First-principles data

Compound  Symmetry  Case  Method  DOS near EF (about ±0.4 eV) [states/eV per atom]
Ni4GeSi3  R3  Fe at the Ni position (next to 1 Ge, 6 Ni and 6 Si), 12.5% Fe  r2SCAN  0.328